crystal & symmetry & system & theory & remark & result \\
\hline
W2Ru7Co3 & Pm & - & HSE & doubtful: the cells may be in different spin or electronic states, so their differences needn't come from the stated change & spin polarisation in the vicinity of the Fermi level -4.22 %; maximum local spin moment 2.232 μ_B \\
V3Fe & Pm-3n & on the lattice of V3Rh & r²SCAN & - & spin polarisation in the vicinity of the Fermi level -25.56 %; maximum local spin moment 2.146 μ_B \\
ScTi4Tl5 & P4/mmm & - & GGA-PBEsol & - & spin polarisation in the vicinity of the Fermi level 6.58 % \\
MnFe5CoGe & P2/m & - & r²SCAN & - & spin polarisation in the vicinity of the Fermi level -25.78 %; maximum local spin moment 2.927 μ_B \\
Cr2Co3 & I4/mmm & at 20 GPa & r²SCAN & doubtful & spin polarisation in the vicinity of the Fermi level -17.26 % \\
MnAs2Se2 & P-3m1 & - & HSE & doubtful & spin polarisation in the vicinity of the Fermi level 33.16 % \\
Zr2CoAs2 & P63/mmc & - & GGA-PBEsol & doubtful & spin polarisation in the vicinity of the Fermi level -25.46 % \\
Sr2LuRuO6 & P4/mmm & - & r²SCAN & not the ground state; doubtful & spin polarisation in the vicinity of the Fermi level 7.38 % \\
Y2Mn3NiSi4 & P-4m2 & - & HISS & doubtful & spin polarisation in the vicinity of the Fermi level -27.04 % \\
Eu2Rh2Al8SiGe3 & I4mm & at 8 GPa & GGA-PBEsol & doubtful & spin polarisation in the vicinity of the Fermi level 62.47 % \\
ZrCuF6 & Fm-3m & on the lattice of ZrAuF6 & DFT-LDA & - & spin polarisation in the vicinity of the Fermi level -100 %; maximum local spin moment 0.746 μ_B \\
YHf2Co3 & P4/mmm & - & MS2 & - & spin polarisation in the vicinity of the Fermi level 43.78 % \\
BaSrFe2O6 & P4/mmm & - & OFR2 & doubtful & spin polarisation in the vicinity of the Fermi level -19.90 % \\
Ba3Ni2O6 & I4/mmm & - & r²SCAN & - & spin polarisation in the vicinity of the Fermi level 26.67 %; maximum local spin moment 0.962 μ_B \\
USn3 & Pm-3m & - & LDA (VWN) & not the ground state; doubtful & spin polarisation in the vicinity of the Fermi level 44.74 %; maximum local spin moment 1.036 μ_B \\
MnRu5Si4 & P4/mmm & - & mBEEF & not the ground state; doubtful & spin polarisation in the vicinity of the Fermi level 53.54 % \\